LaNi3O6 (C2/m, #12)
functional: r2SCAN+U
calculated band gap: 0.67 eV

KMnO4V (R-3, #148)
functional: r2SCAN+U
calculated band gap: 2.43 eV